DD-r²SCAN predicts that an Al-on-N antisite (Al_N) in wurtzite aluminium nitride (P6_3mc) (overall spin moment 3 μB when the defect charge is +1, 2 μB when it is 0) (remark: the carrier changes its orbital on the way; from an extrapolated curve; such barriers missed their lab check, and real ones can be far lower) has an electron capture barrier E_b (classical, CCD, initial charge state q = +1) of 1.14 eV.